Computed values

Hf2SnSiO8 (Imm2) was studied in DFT (PBE), where its directional harmonic mean hole mass ⟨1/m_h*⟩⁻¹ equals 1.979 m0 and its ΔE vs. Cmm2 order equals -9.421 meV/atom.